We ran detailed balance with unit sticking on RPBE//rev-vdW-DF2 on adsorbed PH₃ on Al-terminated NiAl(100) (remark: the same calculation in rev-vdW-DF2 missed its lab check on binding energies) and found that its log₁₀ of the desorption rate coefficient in s⁻¹ at 200 °C is 11.1, its log₁₀ of the desorption rate coefficient in s⁻¹ at 300 °C is 11.7 and its log₁₀ of the desorption rate coefficient in s⁻¹ at 400 °C is 12.2.